Computed values

α-cristobalite SiO<sub>2</sub>(101) slab bearing 4.9 single silanols (≡Si-OH) per square nanometer of surface, band of the skeletal bend at N bonded to two C and Hf (mixed with the Hf-N stretch of N bonded to two C and Hf; bend of OH bonded to Hf and Zr; one mode per cell) at the reacting site after the step Zr-O-H* + Hf(NMe2)4 → Zr-O-Hf(NMe2)3* + HNMe2 (earlier: ZrCl4 binds at O-H and loses Cl as HCl, then H2O replaces the grafted group's Cl with OH, releasing HCl (three times)), slab model with a cell area of 1.6 nm² / r²SCAN+rVV10 (remark: not checked against measurements; the product may have lower forms) / absolute IR intensity A per cell (E-field perpendicular to the surface) 7.5 km/mol
clean Si(001)-2×1, band of the Si-H stretch of SiH bonded to C and two Si (one mode per cell) at the reacting site after the step SiH4(g) → SiH3* + H* (at the two atoms of one dimer (bare Si and bare C)), 2.4 nm² cell / r²SCAN+rVV10 (remark: not checked against measurements; the structure has an imaginary mode, so may not be a minimum; the product may have lower forms) / absolute IR intensity A per cell (E-field perpendicular to the surface) 9.5 km/mol